Computed values

crystal	space group	functional	formation energy [eV/atom]
Cs3RbAu2Sb2	Pm	MACE-MPA-0 (machine-learned potential)	-0.50